Calculated properties

| Compound | Case | Functional | Remark | Result |
|---|---|---|---|---|
| initial complex formed between NiCl₂ and CH₃SH in the gas phase before protolytic cleavage to Ni(CH₃S)Cl and HCl | triplet | ωB97M-V//ωB97X-D3(BJ) | not checked against measurements | enthalpy at 298 K with respect to the infinitely separated reactants -92.3 kJ mol⁻¹ |
| zinc blende CdTe | Os replacing Cd, charge +2 | r²SCAN | - | mean QTAIM charge q(Te) of 4 atoms 2.6 Å from the centre of the defect -0.31 e; mean QTAIM charge q(Cd) of 11 atoms 4.6 Å from the centre of the defect 0.59 e |